monoclinic hafnia, Ta incorporated on the Hf sublattice next to Ca incorporated on the Hf sublattice (Ta_Hf–Ca_Hf), charge -2, spin 1/2, about C1 symmetry, nucleus: Hf with 7 O at 2.06 to 2.25 Å, 3.43 Å from the atom with the most spin | DD-PBE0 on HSE06 geometries (remark: hardly checked against measurements for such a metal; the isotropic part lacks core polarization) | A_iso(¹⁷⁷Hf): 9.97 MHz | axial part (A∥ − A_iso)/2 of the ¹⁷⁷Hf hyperfine tensor: 0.36 MHz